{"formula": "monoclinic HfO₂", "sg": "P2₁/c, No. 14", "case": "interstitial C atom, uncharged defects at 1E20/cm3, 300 K, relaxation-time approx.", "xc": "r²SCAN + T-matrix and Boltzmann transport", "remark": "this method missed its lab check; the host's anharmonic force constants fit less well than usual; its structure depends on the supercell's size", "frequency below which phonons contribute 50% of κL [THz]": 2.2, "phonon mean free path at 50% cumulative thermal conductivity [nm]": 42}
{"formula": "Si diffusion along the coherent interface of W(001) with TiN(001)", "case": "matched at 1:1 surface cells, rotated by 0°, TiN strained by 5.9% and 5.9%", "xc": "r2SCAN", "remark": "this method missed its lab check; an idealized interface", "activation energy Q for diffusion parallel to [010], incl. any defect formation [eV]": 5.81, "activation energy Q for diffusion parallel to [1̄00], incl. any defect formation [eV]": 5.81, "activation energy in the easiest direction minus the bulk value [eV]": 0.56, "segregation-corrected activation energy difference, Qgb + E_seg − Q_bulk (easiest direction) [eV]": 0.31}
{"formula": "bond scission in adsorbed SiCl₃I yielding SiCl₃* + I* on the Si/Ti-terminated (131) plane of the C54 polymorph of TiSi₂ (Miller indices for a < b < c)", "xc": "RPBE//rev-vdW-DF2", "remark": "an adsorbate has partly split; it probably has a faster way to split", "activation energy (Ea) relative to the adsorbed reactant state [eV]": 0.07}
{"formula": "the reactant complex of the gas-phase protolysis MoO2(acac)2 + N2H4 → MoO2(NH2NH)(acac) + Hacac", "case": "singlet; Hacac: acetylacetone (enol), acac: acetylacetonate", "xc": "ωB97X-D3(BJ)", "Mo–O distance (bond broken in the reaction) [angstrom]": 1.99, "Mayer bond order of the Mo–O bond broken in the reaction": 1.03, "H–N distance (bond broken in the reaction) [angstrom]": 1.01, "Mayer bond order of the H–N bond broken in the reaction": 0.99, "r_Mo–N (bond formed during the reaction) [angstrom]": 3.93, "bond order (Mayer) of the Mo–N bond formed on going from reactants to products": 0.00}
{"formula": "beta-Ga2O3", "sg": "C2/m", "case": "Fe on Ga's site next to Li on Ga's site, charge -1, spin 2, on the Ga site with 4 O at a mean 1.84 Å and the Ga site with 6 O at a mean 2.00 Å, about C1 symmetry, nucleus: O with 2 Ga at 1.86 to 1.94 Å and 1 Fe at 1.95 Å, 1.95 Å from the atom with the most spin", "xc": "PBEsol on HSE06 geometries", "¹⁷O A_iso [MHz]": -16.7, "¹⁷O dipolar hyperfine coupling T (A∥ = a_iso + 2T) [MHz]": -2.39, "¹⁷O quadrupole coupling constant [MHz]": 3.97, "site spin magnetisation (Voronoi-cell integration) [electrons]": 0.182}
{"formula": "aqueous oxidation of the Ge-Si bond of Ge(OH)-Si at a corner of a ten-atom cage cut from silicon and capped with H, as on a (111) face, with Si elsewhere (a cluster model of SiGe) by HO2⁻", "case": "3 additional explicit water molecules, 1 M etchant, stepwise oxidation", "xc": "ωB97M-V/C-PCM//B3LYP-D4", "remark": "this method missed its lab check; ωB97M-V's barriers for Ge and SiGe are far above those from measured etch rates", "effective activation Gibbs energy at 25 °C (maximum rise above the lowest preceding minimum, reactants included) [kJ/mol]": 28.5, "common logarithm of the transition-state theory (TST) rate per bond per second in 1 molar etchant at 25 °C": 7.8}
{"formula": "As substituting for Si at the coincidence interface of tetragonal MoSi₂(110) with Ti-terminated TiN(111)", "case": "substituting on the most compressed Si site, one solute atom per 0.71 nm², matched at 4:9 surface cells, rotated by 0.1°, TiN strained by 0.9% and 0.6%", "xc": "r2SCAN", "remark": "not checked against measurements; an idealized interface, with no sites tried inside the TiN", "E_seg relative to a substitutional site in bulk MoSi₂ (negative if bound) [eV]": -0.31}
{"formula": "W(110)/Al₀.₆₇Sc₀.₃₃N(0001)/Mo(110) capacitor, listed top to bottom, with wurtzite Al₀.₆₇Sc₀.₃₃N, short-circuited", "case": "8 cation planes thick, ordered alloy with zigzag chains of the rarer cation, bcc Mo and bcc W strained to fit the film, abrupt single-domain model", "xc": "LDA on r²SCAN+rVV10 geometries", "remark": "not checked against measurements; such voltages were far off in lab checks, mostly with the wrong sign", "built-in bias Vbi (TE minus BE electron barrier, D = 0) [V]": -0.02}
{"formula": "[Ru(C₂O₄)₃]3- in aqueous media", "case": "octahedral, doublet, ligand bound by 6 carboxyl O; ligand, in any protonation state: oxalate", "xc": "B3LYP-D4/C-PCM with no outer waters", "Ru–O coordination distance for the bound carboxyl group [angstrom]": 2.049}
{"formula": "dissociation of adsorbed CH₃CH(CH₃)OH into adsorbed CH₃CH(CH₃)O and H on CH₂CHCHCH₂-precovered Mo(110) (1.8 CH₂CHCHCH₂ per nm²)", "case": "slab cell with a surface area of 1.12 nm²", "xc": "rev-vdW-DF2", "remark": "this method missed its lab check on clean surfaces' barriers; the layer has a lower arrangement that the search missed; any barrier to entering the layer is left out", "transition-state energy referenced to the vapor-phase reactant [eV]": -0.51}
{"formula": "amorphous 1:1:2 indium-gallium-zinc oxide", "case": "In atom (bonded to 6 O; to 5 O without the defect; 3.43 Å from the defect) at an O vacancy (charge +2; the missing O was bonded to 4 In; nearest metals In at 2.3 Å, In at 2.4 Å, In at 2.4 Å, Zn at 2.8 Å and In at 3.3 Å)", "xc": "r2SCAN", "remark": "not checked against measurements; a learned potential made the glass; includes a lasting rearrangement of the glass; without the cell's charged background, about 0.2 eV higher per unit of positive charge; with the core hole its sign may differ", "In 1s binding energy shift in the initial-state approximation, relative to the In mean in the pristine film [eV]": 0.48, "defect-induced initial-state shift in the In 1s binding energy of the same atom [eV]": -0.01}
{"formula": "amorphous InGaZnO₄ (a-InGaZnO₄)", "case": "Ga atom (bonded to 4 O; to 5 O without the defect; 2.29 Å from the defect) at an O vacancy (charge +2; the missing O was bonded to 2 In and 2 Ga; nearest metals In at 2.2 Å, Ga at 2.3 Å, Ga at 2.4 Å, In at 2.7 Å and Ga at 3.3 Å)", "xc": "r2SCAN", "remark": "such values missed their lab check; a learned potential made the glass", "C_Q(⁷¹Ga) [MHz]": 11.2, "electric field gradient asymmetry parameter": 0.40}
{"formula": "CO-precovered Ru(0001) (9.8 CO per nm²) with adsorbed HI", "case": "slab cell with a surface area of 1.02 nm²", "xc": "optB88-vdW//rev-vdW-DF2", "remark": "the same calculation in rev-vdW-DF2 missed its lab check on clean surfaces; an adsorbed state may be short-lived", "E_ads − E_ads(clean surface), positive if weaker [eV]": 0.19}
{"formula": "Co adatom on single-layer 1T-ZrS₂", "xc": "rev-vdW-DF2", "remark": "the same calculation in r2SCAN+rVV10 missed its lab check on metal adatoms", "ΔE_ads from the free atom (negative = exothermic) [eV]": -4.305}
{"formula": "Si–N scission reaction between F⁻ and a water-solvated silicon nitride cluster (SiF₃-N(SiH₃)₂)", "case": "2 additional explicit water molecules, 1 M etchant, associative mechanism", "xc": "LC-ωPBE-D3(BJ)/SMD//B3LYP-D4", "remark": "this method missed its lab check", "relative free energy ΔG of the adduct IM1 at 25 °C (separated reactants taken as zero) [kJ/mol]": -39.3, "Gibbs free energy of TS2 (Si–O bond formation) relative to the separated reactants at 25 °C [kJ/mol]": -12.3, "ΔG of the second intermediate vs. separated reactants (adduct, 25 °C) [kJ/mol]": -22.3, "ΔG(separated reactants → TS3) at 25 °C with 2 H transfers in TS3 [kJ/mol]": 11.0, "free energy of adduct intermediate IM3 with respect to the isolated reactants at 25 °C [kJ/mol]": -44.8, "ΔG‡ of TS4 (Si–N bond scission) measured from the separated reactants at 25 °C [kJ/mol]": -36.8}
{"formula": "bulk crystalline CuCl", "sg": "F-43m", "case": "etch reaction CuCl(s) + CF3COOH(g) → Cu(CF3COO)(g) + HCl(g)", "xc": "rev-vdW-DF2//r²SCAN+rVV10", "remark": "only r2SCAN+rVV10 has a lab check's verdict", "overall reaction energy, normalised to the number of atoms removed [eV]": 2.84}